Computed values

r²SCAN run on Ba3Cu4Al4 (I-43m) finished: L* = 78, CIE 1976 a* coordinate = 3, b* value = 3, C* value in CIELAB color space = 4
r²SCAN run on Mg5Pd6As (Cmmm, no. 65) finished: L* = 80, CIE 1976 a* coordinate = 0.00, b* value = 9, C* value in CIELAB color space = 9
r²SCAN run on Y5IrS4 (I4/mmm, no. 139) finished: L* = 60, CIE 1976 a* coordinate = 13, b* value = -6, C* value in CIELAB color space = 14
r²SCAN run on BaPd2Ga2Al (Cmcm, no. 63) finished: L* = 78, CIE 1976 a* coordinate = 2, b* value = 1, C* value in CIELAB color space = 3
r²SCAN run on MgPdCu4 (F-43m, no. 216) finished: L* = 84, CIE 1976 a* coordinate = -1, b* value = 3, C* value in CIELAB color space = 3
r²SCAN run on TaNiGe (Pnma, no. 62) finished: L* = 75, CIE 1976 a* coordinate = 1, b* value = 1, C* value in CIELAB color space = 1
r²SCAN run on Ca2YCu9 (R-3m, no. 166) finished: L* = 83, CIE 1976 a* coordinate = 0.00, b* value = 8, C* value in CIELAB color space = 8
r²SCAN+rVV10 run on Pd2RhTe6 (C2/m, no. 12) finished: L* = 79, CIE 1976 a* coordinate = 0.00, b* value = -1, C* value in CIELAB color space = 1
r²SCAN run on Sr6PtAg5 (Cmmm, no. 65) finished: L* = 75, CIE 1976 a* coordinate = -3, b* value = -1, C* value in CIELAB color space = 3
r²SCAN+rVV10 run on AgAuSb4 (P2/m) finished: L* = 93, CIE 1976 a* coordinate = 0.00, b* value = -1, C* value in CIELAB color space = 1
r²SCAN run on Sr2Pd4GaSi3 (P-4m2) finished: L* = 87, CIE 1976 a* coordinate = -4, b* value = 12, C* value in CIELAB color space = 13
r²SCAN run on Sc2Ni6P5 (I4/mmm, no. 139) finished: L* = 73, CIE 1976 a* coordinate = 2, b* value = 3, C* value in CIELAB color space = 4
r²SCAN run on CaYMgGa (F-43m, no. 216) finished: L* = 80, CIE 1976 a* coordinate = 1, b* value = -2, C* value in CIELAB color space = 3
r²SCAN run on Zr3Fe2Co (Cmmm, no. 65) finished: L* = 77, CIE 1976 a* coordinate = -1, b* value = 2, C* value in CIELAB color space = 2
r²SCAN+rVV10 run on Ca3Rh2Bi3 (Cmcm, no. 63) finished: L* = 71, CIE 1976 a* coordinate = 4, b* value = 6, C* value in CIELAB color space = 7
r²SCAN run on RhAu2Zn6 (C2/m, no. 12) finished: L* = 80, CIE 1976 a* coordinate = 0.00, b* value = -2, C* value in CIELAB color space = 2